{"formula": "Na₂BiOF₅", "sg": "I4mm, No. 107", "xc": "DFT (r2SCAN)", "E_f [eV atom⁻¹]": -2.15}
{"formula": "chalcopyrite MgSiAs₂", "xc": "DFT-LDA", "E_f [eV atom⁻¹]": -0.31}
{"formula": "As₅P₃", "sg": "P1, No. 1", "xc": "DFT-LDA", "remark": "doubtful: it relaxed to a cell whose proportions differ from the given one's by over 8%", "E_f [eV atom⁻¹]": 0.08}
{"formula": "Pb₃STeSe", "sg": "Cmcm, No. 63", "xc": "TPSS", "remark": "doubtful: it includes the strain energy of another functional's geometry", "E_f [eV atom⁻¹]": -0.49}
{"formula": "stannite-type Cu₂ZnGeTe₄", "xc": "hybrid DFT (HSE06)", "E_f [eV atom⁻¹]": -0.31}
{"formula": "Ti₂InN", "sg": "R3m, No. 160", "xc": "hybrid DFT (HSE06)", "E_f [eV atom⁻¹]": -1.14}
{"formula": "La3AlS6", "sg": "P3m1", "xc": "r2SCAN+SOC", "E_f [eV atom⁻¹]": -1.94}
{"formula": "ordered Cs₂SiAs₀.₅P₁.₅", "sg": "Cm, No. 8", "xc": "DFT (PBEsol)", "E_f [eV atom⁻¹]": -0.52}
{"formula": "MnZrO₃", "sg": "R-3, No. 148", "xc": "DFT (PBEsol)", "E_f [eV atom⁻¹]": -2.55}
{"formula": "HfNiGa", "sg": "I4mm", "xc": "hybrid DFT (HSE06)", "E_f [eV atom⁻¹]": -0.42}
{"formula": "HgGa₄P₄Se", "sg": "R3m, No. 160", "xc": "DFT (r2SCAN)", "E_f [eV atom⁻¹]": -0.45}
{"formula": "Ba₂P", "sg": "I4/mmm, No. 139", "xc": "hybrid DFT (HSE06)", "E_f [eV atom⁻¹]": -0.85}
{"formula": "Ti2ZnAl3", "sg": "Cmmm", "xc": "DFT-LDA", "E_f [eV atom⁻¹]": -0.42}
{"formula": "Sc2Pt2Ni2ZnIn", "sg": "P-4m2", "xc": "MACE-MPA-0 (machine-learned potential)", "E_f [eV atom⁻¹]": -0.69}
{"formula": "MgLaZn2Ge2", "sg": "P-3m1", "xc": "DFT (PBEsol)", "E_f [eV atom⁻¹]": -0.46}
{"formula": "SrRuFeB₂", "sg": "I-4m2, No. 119", "xc": "hybrid DFT (HSE06)", "E_f [eV atom⁻¹]": -0.23}
{"formula": "ZrFe₄Au", "sg": "F-43m, No. 216", "xc": "DFT (PBEsol)", "E_f [eV atom⁻¹]": -0.21}
{"formula": "Mg₆SnAl", "sg": "P4/mmm, No. 123", "xc": "r2SCAN+SOC", "E_f [eV atom⁻¹]": -0.06}
{"formula": "ordered CdSnAsP₀.₅Sb₀.₅", "sg": "C2, No. 5", "xc": "optB88-vdW", "E_f [eV atom⁻¹]": -0.07}
{"formula": "Zr₄GaN₃", "sg": "Pm-3m, No. 221", "xc": "hybrid DFT (HSE06)", "E_f [eV atom⁻¹]": -1.05}
{"formula": "YC₈", "sg": "P6/mmm, No. 191", "xc": "r2SCAN+rVV10", "E_f [eV atom⁻¹]": -0.07}
{"formula": "ordered Ga₂.₅Al₀.₅As₂Bi", "sg": "P3m1, No. 156", "xc": "hybrid DFT (HSE06)", "remark": "doubtful: it includes the strain energy of another functional's geometry", "E_f [eV atom⁻¹]": -0.27}
{"formula": "SrCaAsBr", "sg": "R3m", "xc": "RPA@r2SCAN", "E_f [eV atom⁻¹]": -1.79}
{"formula": "LiCdAs", "sg": "R-3m, No. 166", "xc": "r2SCAN+rVV10", "E_f [eV atom⁻¹]": -0.39}
{"formula": "ordered In₀.₂₅Al₀.₇₅As₀.₇₅P₀.₂₅", "sg": "Pm, No. 6", "xc": "AM05", "remark": "doubtful: it includes the strain energy of another functional's geometry", "E_f [eV atom⁻¹]": -0.36}
{"formula": "Cu₂Au₇", "sg": "P-31m, No. 162", "xc": "DFT (PBEsol)", "E_f [eV atom⁻¹]": 0.00}
{"formula": "Ti2TaCu6", "sg": "P6/mmm", "xc": "DFT (r2SCAN)", "E_f [eV atom⁻¹]": -0.07}
{"formula": "TlInCl3", "sg": "R3", "xc": "WC", "remark": "doubtful: it includes the strain energy of another functional's geometry", "E_f [eV atom⁻¹]": -1.01}
{"formula": "In4GaN5", "sg": "C2/m", "xc": "PET-OMat-S (machine-learned potential)", "E_f [eV atom⁻¹]": 0.23}
{"formula": "ordered HfAuIn₀.₂₅Ga₀.₇₅", "sg": "P-43m, No. 215", "xc": "DFT (r2SCAN)", "E_f [eV atom⁻¹]": -0.55}
{"formula": "CaMgZn₂Al", "sg": "I-4m2, No. 119", "xc": "PET-OMat-S (machine-learned potential)", "E_f [eV atom⁻¹]": -0.22}
{"formula": "Nb₃Co₂In₃", "sg": "P-62m, No. 189", "xc": "DFT-LDA", "remark": "doubtful", "E_f [eV atom⁻¹]": -0.09}